formula, symmetry, functional, remark, "near-Fermi-level density of states (DOS, window half-width ≈ 0.2 eV) [states/eV per atom]"
Sc2Ni2In, P4/mbm, PBEsol, doubtful, 0.622